Computed values

We ran HSE06+D3 on a 2D slab of GaSF in #58 (1 layer) and found that its average nearest-neighbor distance ⟨dNN⟩ is 1.935 angstrom, its thickness t measured between outermost atomic centres is 4.272 angstrom, its lattice parameter a is 3.628 angstrom and its lattice constant b is 5.093 angstrom.

When the WMo2Cr (110) surface in #216 (8.7 Å film) is calculated with r2SCAN (remark: doubtful), the average nearest-neighbor distance ⟨dNN⟩ is 2.620 angstrom, the slab thickness d between the centres of the outermost atoms is 6.554 angstrom and the minimum atomic pair distance r_min is 2.591 angstrom.

We ran r2SCAN on the ScCo2BSi (100) surface in #107 (5.4 Å film) and found that its average nearest-neighbor distance ⟨dNN⟩ is 2.139 angstrom, its slab thickness d between the centres of the outermost atoms is 3.976 angstrom and its minimum atomic pair distance r_min is 1.929 angstrom.

When the UBiTe (100) surface in #129 (10.9 Å film) is calculated with PBEsol, the average nearest-neighbor distance ⟨dNN⟩ is 3.082 angstrom, the slab thickness d between the centres of the outermost atoms is 9.208 angstrom and the minimum atomic pair distance r_min is 2.991 angstrom.